r2SCAN-D4//ωB97X-D3(BJ) run on gas-phase dissociative electron attachment e⁻ + Hdmap → (CH3)2NCH2CHCH3⁻ + OH, parent molecule: 1-dimethylamino-2-propanol (remark: not checked against measurements) finished: 0 K thermochemical threshold energy = 3.86 eV
DFT-PBEsol run on Ru (P63/mmc, hexagonal), atomic nitrogen adsorbed on the (0001) surface, unreconstructed vicinal (01-19), close-packed A step (square microfacet), alternating A/B steps, avg. terrace width 10.5 Å, N site: hcp (mid-terrace), coordination: 3 Ru (terrace), 1 N/8.1 Å of step (remark: converged only to about 0.04 eV) finished: ΔΦ relative to the clean surface = 0.04 eV
DFT-r2SCAN run on low-density amorphous structure of InGaZnO4 at 5.24 grams per cubic centimetre, O atom (bonded to 2 In and 2 Zn; 3.39 Å from the defect) at interstitial H (charge +1; as a hydroxyl; nearest metals Ga at 2.3 Å, Zn at 2.6 Å, In at 2.6 Å, Zn at 3.1 Å and Zn at 3.4 Å) (remark: not checked against measurements; a learned potential made the glass; without the cell's charged background, about 0.2 eV higher per unit of positive charge; with the core hole its sign may differ) finished: initial-state O 1s binding energy relative to the average for oxygen in the defect-free film = -0.19 eV, initial-state O 1s core-level shift (CLS) from the same atom's binding energy in the pristine structure = 0.18 eV
optB88-vdW//r2SCAN+rVV10 run on Si(100)-(2×1), with one NH2 and one H on each dimer, and every NH2 on the same side of the row, inhibitor layer of butanethiol (bound by BuSH + NH2* → C4H9S* + NH3), 1.18 nm² cell (remark: r2SCAN+rVV10 missed its lab check on layers' densities and losses; this layer may not form) finished: reaction energy per added molecule from 0 to 0.8 per nm² = -0.74 eV, reaction energy per added molecule from 0.8 to 1.7 per nm² = -0.78 eV, reaction energy per added molecule from 1.7 to 2.5 per nm² = -0.68 eV, reaction energy per added molecule from 2.5 to 3.4 per nm² = -0.60 eV
ωB97M-V without VV10//ωB97X-D3(BJ) run on gaseous Zr(NCO)(OMe)3, name: (isocyanato)trimethoxozirconium (remark: not checked against measurements) finished: orientationally averaged static electronic polarizability = 17.6 Å³
PBEsol on HSE06 geometries run on bixbyite In2O3, Ga substituting for In, charge +1, spin 1/2, on the In site with 6 O at a mean 2.18 Å, about C1 symmetry, nucleus: In with 6 O at 2.11 to 2.34 Å, 2.34 Å from the atom with the most spin finished: NQCC of ¹¹⁵In = 169 MHz, integrated spin magnetization in the atom's Voronoi volume = -0.004 electrons
RPBE + transition-state theory with a kT/h prefactor run on silicon dangling bond with two Si neighbors and one O neighbor, near the interface of a HfO2/SiO2 bilayer on Si(001), 0.6 Å into the Si from interface 1, the upper (001) face of Si against SiO2, total charge 0, reaction: Si-H + NH3 → Si-NH2 + H2 (remark: one path at one site in one model; an end point may not be fully relaxed; not checked against measurements) finished: common logarithm of the forward rate coefficient in s⁻¹, with zero-point correction, at 125 °C = -0.2, common logarithm of the forward rate coefficient in s⁻¹, with zero-point correction, at 400 °C = 5.4, log10(k_reverse [s⁻¹]) at 125 °C, incl. ZPE = -2.9, log10(k_reverse [s⁻¹]) at 400 °C, incl. ZPE = 3.8
DFT-PBEsol run on Li/Zr co-doped rocksalt GaN with 4.17% Li and 8.33% Zr on the cation sites, fully relaxed Ga42Zr4Li2N48 supercell, one special quasi-random structure (remark: the same calculation in r2SCAN+rVV10 missed its lab check) finished: energy relative to the wurtzite phase = 634.4 meV per formula unit